First-principles data

| formula | space group | theory | remark | bulk elastic modulus [GPa] |
|---|---|---|---|---|
| tetragonal K₂InH₅ | P4/mmm | N12 | - | 17 |
| cubic W₂CrFe | Fm3̄m | hybrid DFT (HSE06) | - | 232 |
| orthorhombic Ga₂AlAs₃ | Cmc2₁ | PET-OMAD-S+D3(BJ) (machine-learned potential) | - | 68 |
| Ta2CrMn | P4/mmm | DFT (PBEsol) | - | 248 |
| hexagonal Ca₃AuAl₃Si₂ | P6̄2m | DFT (PBEsol) | - | 74 |
| Li2MgZnSb2 | P-4m2 | SOGGA | - | 44 |
| cubic Ba₂AuAs | Fm3̄m | PET-OMAD-S (machine-learned potential) | - | 39 |
| orthorhombic LaV₂CoIr | Cmcm | MACE-MPA-0 (machine-learned potential) | doubtful: it relaxed to a cell whose proportions differ from the given one's by over 8% | 103 |
| rhombohedral CsB₂NbO₆ | R3̄m | N12 | - | 59 |
| monoclinic Pt₈Pd₃Au | C2/m | DFT (PBEsol) | - | 256 |
| tetragonal Ta₃Mo₅ | P4/mmm | PET-MAD-S 1.6 (machine-learned potential) | - | 186 |
| tetragonal MgSb₂ | I4₁22 | DFT (PBEsol) | - | 32 |
| triclinic Cu₂InAlSe₃S | P1 | DFT (PBEsol) | - | 71 |
| cubic LiScIrP | F4̄3m | DFT (PBEsol) | - | 146 |
| tetragonal MgAgZn₂ | I4̄m2 | DFT (r2SCAN) | - | 78 |
| monoclinic BaPb₂V₆O₁₈ | C2 | DFT (PBEsol) | - | 49 |
| triclinic Si₃GeTe₄I₄ | P1 | rVV10 | doubtful: it relaxed to a cell whose proportions differ from the given one's by over 8% | 20 |
| orthorhombic CaCdZn₂S₄ | Amm2 | MACE-MPA-0+D3(BJ) (machine-learned potential) | - | 58 |
| IrGe2 | Pnnm | PET-OMat-S (machine-learned potential) | - | 135 |
| orthorhombic TiRuGa | Imma | PET-OMat-S (machine-learned potential) | - | 155 |
| cubic PtPdNi₄ | F4̄3m | DFT (r2SCAN) | - | 214 |
| hexagonal Zr₆AuP₂ | P6̄2m | DFT (PBEsol) | - | 141 |
| orthorhombic TiZrGe₂Si₂ | F222 | PET-MAD-S 1.6 (machine-learned potential) | - | 112 |
| PbSnSTe | P2/m | PET-OMat-S (machine-learned potential) | - | 47 |